| formula | symmetry | theory | result |
|---|---|---|---|
| HgC2NH2I2 | P-1, triclinic | r2SCAN+rVV10 | elastic constant C44 4.3 GPa; elastic constant C55 7.1 GPa; elastic constant C66 6.0 GPa; elastic constant C14 2.1 GPa; elastic constant C15 0.2 GPa; elastic constant C16 -0.8 GPa |
| Nb3O7F | Pnma, orthorhombic | r²SCAN | zz component of the F electric-field-gradient tensor in its principal axis system 8.31 ×10²¹ V/m²; electric field gradient asymmetry η at the fluorine nucleus 0.18 |